First-principles data

Calculations on Sb5Se5S2 [C2/m] with r2SCAN+rVV10 yield a real relative permittivity (n² − k²) at 633 nm of 8.6 and an imaginary part of the dielectric function at 633 nm of 17.

Calculations on HfCuIn intermetallic [P63mc] with r²SCAN yield a real relative permittivity (n² − k²) at 633 nm of 1.9 and an imaginary part of the dielectric function at 633 nm of 17.

With r²SCAN, we obtain for barium zinc aluminum germanide (BaZnAlGe2) [I-4m2] a real relative permittivity (n² − k²) at 633 nm of 9.5 and an imaginary part of the dielectric function at 633 nm of 11.

With r²SCAN, we obtain for lanthanum ruthenium carbide (LaRu2C2) [Fddd] a real relative permittivity (n² − k²) at 633 nm of 12 and an imaginary part of the dielectric function at 633 nm of 21.

With r²SCAN, we obtain for β1-Cu3Al [Fm-3m] a real relative permittivity (n² − k²) at 633 nm of -13 and an imaginary part of the dielectric function at 633 nm of 1.3.

Calculations on CaBi3 intermetallic [P-1] with r2SCAN+rVV10 yield a real relative permittivity (n² − k²) at 633 nm of -3.2 and an imaginary part of the dielectric function at 633 nm of 29.

Calculations on strontium iridium antimonide (Sr2Ir3Sb4) [Fmmm] with r²SCAN yield a real relative permittivity (n² − k²) at 633 nm of 12 and an imaginary part of the dielectric function at 633 nm of 19.

Calculations on Mg6PdPt2 [P-3m1] with r²SCAN yield a real relative permittivity (n² − k²) at 633 nm of -8.3 and an imaginary part of the dielectric function at 633 nm of 8.8.